DFT results

[RPBE] perfect crystal of hcp Ru, pulled normal to (20-21) at 0 K with the lateral lattice held and no shear, in its smallest cell, which allows no slip (remark: not checked against measurements): theoretical tensile strength (peak normal stress) = 43.3 GPa